First-principles data

Crystal & Symmetry & System & Functional & Remark & Result & expt. \\
\hline
Zn$_{3}$Mg$_{2}$Se$_{5}$ & I4/mmm & - & HSE & doubtful: it includes the strain energy of another functional's geometry & formation energy -0.88 eV/atom & - \\
PdPt$_{2}$Ge & Fmmm & - & HSE & - & formation energy -0.51 eV/atom & - \\
V$_{2}$Sr$_{3}$O$_{8}$ & R$\bar{3}$m & (10$\bar{1}$0) biaxial strain, ε = -1.5% & vdW-DF-cx & - & calculated smallest direct gap 3.818 eV & unstrained V2Sr3O8 (rhombohedral, R-3m): optical gap 3.85 eV (fundamental absorption boundary, optical absorption) \\
Hf4N4At3Br & Fmm2 & - & HSE06+D3(BJ) & - & calculated band gap 2.09 eV & - \\
Cd$_{2}$RbBO$_{3}$Cl$_{2}$ & R32 & - & r²SCAN & - & calculated band gap 3.03 eV & - \\
Cs2Li2SeTe & P4mm & - & DD-r²SCANH & - & calculated smallest direct gap 3.804 eV & - \\
ZnPb$_{6}$Se$_{7}$ & I4/mmm & - & HSE & - & calculated smallest direct gap 1.116 eV & - \\
Mg4SnSiO8 & I-4 & - & GGA-PBEsol & - & volume 12.5 Å³/atom & - \\
Ga5AlPSb5 & P3m1 & on the lattice of Ga5AlPAs5 & HISS+SOC & - & calculated band gap 0.00 eV & - \\
LaSrSi$_{2}$ & Pmc2$_{1}$ & - & WC & - & density of states within about 0.2 eV of the Fermi level 0.816 states/eV per atom & - \\
Li$_{2}$Ni$_{3}$Ti & P4/mmm & at the lattice parameters of TiNi$_{3}$Zn$_{2}$ & LDA & - & calculated band gap 0.00 eV & - \\
Al$_{3}$Co & P6$_{3}$/mmc & - & r²SCAN & - & density of states within about 0.2 eV of the Fermi level 0.175 states/eV per atom & - \\